{"formula": "body-centered cubic molybdenum(111) surface", "case": "4.6 Å thick film", "xc": "PBE", "remark": "doubtful", "density of states within about 0.2 eV of the Fermi level [states/eV per atom]": 0.684}
{"formula": "tetragonal B2PN", "sg": "P-4m2, #115", "case": "oxygen incorporated on the phosphorus sublattice, sublattice concentration 1/8", "xc": "B3LYP", "remark": "doubtful", "calculated widest gap near the Fermi level [eV]": 1.490, "net spin moment of the cell [μB]": 0.003, "largest spin moment on one atom [μB]": 0.001}
{"formula": "cubic Fe3Ag", "sg": "Pm-3m, #221", "xc": "PBE", "volume [Å³ per atom]": 13.5}
{"formula": "orthorhombic TaWN2", "sg": "Pmm2, #25", "case": "neutral tungsten monovacancy, 32-atom simulation cell, with respect to the elemental phases", "xc": "r²SCAN", "formation energy [eV]": -2.51}
{"formula": "rhombohedral Si2CGe", "sg": "R3m, #160", "case": "neutral carbon monovacancy, 28-atom supercell", "xc": "GFN1-xTB (tight binding)", "density of states within about 0.4 eV of the Fermi level [states/eV per atom]": 0.257}
{"formula": "monoclinic W2NbS4Se2", "sg": "Cm, #8", "case": "chlorine incorporated on the sulfur sublattice (site 3 of 4), 25% Cl doping", "xc": "PBE+D3(BJ)", "lattice constant a [Å]": 12.60, "lattice constant b [Å]": 3.240, "lattice constant c [Å]": 9.641, "mean distance from the doped site to its 3 nearest neighbours [Å]": 2.493, "change in volume per atom [%]": 1.342}
{"formula": "monoclinic CaZrCo4Si4(010) surface", "sg": "C2/m, #12", "case": "5.7 Å thick film", "xc": "PBEsol", "work function [eV]": 4.29}
{"formula": "trigonal Bi3Se2S", "sg": "P-3m1, #164", "xc": "PBEsol", "lowest optical phonon at the zone centre (negative if imaginary) [cm⁻¹]": 54.54}
{"formula": "Ga5P2As3", "sg": "Imm2", "case": "(100) surface, 7.9 Å film", "xc": "MACE-MPA-0 (machine-learned potential)", "surface energy [J/m²]": 0.61}
{"formula": "cubic niobium(IV) carbide", "sg": "F-43m, #216", "case": "neutral carbon monovacancy, 32-atom cell, C-rich growth conditions", "xc": "PBE", "remark": "doubtful: it includes the strain energy of another functional's geometry", "formation energy [eV]": 1.37}
{"formula": "tetragonal MoFeCuMg", "sg": "P4mm, #99", "xc": "PET-OMat-S (machine-learned potential)", "volume [Å³ per atom]": 14.4}
{"formula": "ZrTiNb2B8", "sg": "Cmmm", "xc": "revTPSS", "remark": "doubtful: it includes the strain energy of another functional's geometry", "energy of mixing from ZrNb3B8 and ZrTi3B8 in the P6/mmm structure [meV/atom]": -8.695}
{"formula": "trigonal TaWS3Te", "sg": "P3m1, #156", "case": "chlorine incorporated on the sulfur sublattice (site 3 of 3), 8.33% Cl doping", "xc": "optB88-vdW", "density of states within about 0.4 eV of the Fermi level [states/eV per atom]": 0.301}
{"formula": "trigonal MnFe2", "sg": "P-3m1, #164", "xc": "PET-OMat-S (machine-learned potential)", "elastic constant C44 [GPa]": 67.72, "Poisson's ratio (Hill average)": 0.323, "longitudinal speed of sound in a polycrystal [km/s]": 5.912, "transverse speed of sound in a polycrystal [km/s]": 3.023, "elastic Debye temperature [K]": 451.1}
{"formula": "Pb6S3SeTe2", "sg": "P2/m", "xc": "HSE06", "calculated widest gap near the Fermi level [eV]": 0.641, "calculated gap between filled and empty levels [eV]": 0.641}
{"formula": "rock-salt CaTe", "sg": "Fm-3m", "case": "(110) surface, 15.6 Å film", "xc": "HSE06", "ionization energy [eV]": 4.72}